We ran hybrid DFT (HSE06) on a two-dimensional (2D) nanosheet of ordered WSe₁.₅Te₀.₅ (under an in-plane biaxial strain of -2%) and found that its computed lowest direct bandgap is 1.963 eV.